When a (001) slab of Mg1 Rh1 Zn1 (~14 Å thick, indexed on the ordered crystal's axes, outermost Mg replaced by In) is calculated with GGA-PBEsol, the calculated band-gap energy is 0.0 eV.